Simulation summary

CuAu-type GaInAs2, substitutional tellurium impurity at the arsenic site complexed with a substitutional tellurium impurity at the arsenic site, compositionally ordered alloy | hybrid DFT (HSE06) | Eb for (Te_As-Te_As)^2+ formed from Te_As^+ + Te_As^+ (positive means attraction) -0.26 eV
Cu2ZnSnS4 [I-4], Cu vacancy, site 2c at 0 0.5 0.25, in the growth that favours it most | r²SCAN with HSE06 band edges | defect formation energy E^f for a mid-gap Fermi level 0.45 eV
Mn2SrAs2 [I4/mmm, #139], (101) surface plane, As termination above Mn, from the bulk band edges | DFT (r2SCAN) | valence band maximum below the vacuum level 4.64 eV
orthorhombic perovskite calcium zirconium sulfide, interstitial calcium, at the chemical potential limit most favorable to the defect | r²SCAN with HSE06 band edges (remark: further charges may be stable) | defect formation energy of the +2 charge state for EF at the valence band edge -0.58 eV | defect formation energy of the +1 charge state for EF at the valence band edge 1.43 eV | defect formation energy of the 0 charge state for EF at the valence band edge 3.46 eV
tellurium dioxide [P-1, #2], (100) surface plane, TeO termination above O | r²SCAN+rVV10 | bulk CBM minus lowest unoccupied surface-state energy 0.21 eV | isotropic surface stress f (tensile positive) 0.2 N/m
NaUO5B [Pbcm, #57], (101) surface plane, 2 O (out of NaO3) termination above O (out of OB), B (out of OB), NaO (out of NaO3) and U, from the bulk band edges | hybrid DFT (HSE06) | valence band maximum below the vacuum level 8.01 eV
GaNaK2P2 [Ibam, #72], (010) surface plane, K termination above P | r²SCAN+rVV10 | bulk CBM minus lowest unoccupied surface-state energy 0.46 eV | isotropic surface stress f (tensile positive) 0.4 N/m
příbramite (copper antimony diselenide) [Pnma, #62], (100) surface plane, 2 Se termination above Sb, from the bulk band edges | hybrid DFT (HSE06) | E_vac − E_CBM 4.19 eV; vs measured: CuSbSe2 (Pnma): electron affinity = 3.84 eV (hydrazine solution-processed film, from valence band edge plus gap)
MgNa2Si5O12 pyroxene, magnesium-on-sodium antisite, Wyckoff 2e, fractional coordinates (0, 0.05, 0.25), defect formation energy minimized over allowed chemical potentials | r²SCAN with HSE06 band edges | defect formation energy of the +1 charge state for EF at the valence band edge -3.14 eV
ZnMo2O7 [P21], O vacancy, site 2a at 0.25 0.79 0.41 | DD-RSH-CAM (remark: From another starting structure this defect rearranged the whole cell, so a lower form exists, its energies are upper limits, and its levels may be wrong) | (2+/+) defect level above the top of the valence band 3.96 eV | (2+/+) defect level below the bottom of the conduction band 3.10 eV | (+/0) defect level above the top of the valence band 5.48 eV | (+/0) defect level below the bottom of the conduction band 1.59 eV
Al2Sr3Si2 [Immm, #71], (013) surface plane, Sr termination above Al | DFT (r2SCAN) | isotropic surface stress f (tensile positive) 0.3 N/m
UCuCsSe3 [Cmcm, #63], (100) surface plane, UCuCsSe3 termination above UCuCsSe3, from the bulk band edges | r²SCAN+rVV10 | E_vac − E_CBM 3.64 eV